DFT results

Compound, Space group, Functional, Permittivity at 633 nm (ε1), Permittivity at 633 nm (ε2)
Co2Rh4GaAl, P4/mmm, r2SCAN, 2.5, 27
HfIrPdZn, "I4̄m2, tetragonal", r2SCAN, 1.5, 19
CrIrBe₄, "F4̄3m, cubic", r2SCAN, 12, 16
CrRhIr, "I4mm, tetragonal", r2SCAN, -13, 39
PbCl₃, "Pmmn, orthorhombic", r²SCAN+rVV10, 0.79, 0.37
SrCaPt10, Pmmm, r2SCAN, -9.7, 21
Sr₂Cu₃Zn₂, "C2/m, monoclinic", r2SCAN, -8.0, 8.0
Sr₃Ca₂Pt₂, "C2/m, monoclinic", r2SCAN, -7.6, 9.9
SrPd₂AsH, "Cmcm, orthorhombic", r2SCAN, 2.8, 8.6
V₂AlN, "P6₃/mmc, hexagonal", r2SCAN, 4.6, 20
Hf₂NbSn, "P4/mmm, tetragonal", r2SCAN, 2.4, 20
Y5Ge4, Cmce, r2SCAN, 4.9, 14
BaCu2Al9, I41/amd, r2SCAN, -26, 26
LaAuGe₃, "I4mm, tetragonal", r2SCAN, -8.0, 35
Sc₂Zn₅Al, "Amm2, orthorhombic", r2SCAN, -8.6, 18
NiZnGe, I4/mmm, r2SCAN, -11, 21
Zr₉Ni₁₁, "I4/m, tetragonal", r2SCAN, 3.5, 19
CaLa₂Ni₄In₂, "C2/m, monoclinic", r2SCAN, -0.95, 18
Sc₂HgTl, "Fm3̄m, cubic", r2SCAN, 2.5, 19
MnNiIr6, P4/mmm, r2SCAN, -12, 43
ThSiS, "I4/mmm, tetragonal", r2SCAN, 8.1, 9.0
ZrRhZnIn, "F4̄3m, cubic", r2SCAN, 6.0, 17
ZrAu6Al, C2/m, r2SCAN, -6.7, 23
HfNiCuSi₂, "I4̄m2, tetragonal", r2SCAN, 5.0, 21
La2AsSe, R-3m, r²SCAN+rVV10, 5.5, 1.2
Ni₂S, "C2/c, monoclinic", r2SCAN, 1.8, 17
Mg₈PdCu₂, "C2/m, monoclinic", r2SCAN, -23, 19
Ag₇Au₂In₂Sn, "Imm2, orthorhombic", r2SCAN, -13, 13
Sc₃PtAl₃Si₂, "P6̄2m, hexagonal", r2SCAN, 11, 20
CaAgZn₃, "I4mm, tetragonal", r2SCAN, -20, 11
PuCm₂O₆, "P3̄m1, trigonal", r²SCAN+U, 3.7, 4.8
MgPdZn2, I4/mmm, r2SCAN, -6.4, 21